r²SCAN predicts that monoclinic Ti₂Hf₅B₂ (C2/m, no. 12) has a magnetization M of 0.00 μB per atom.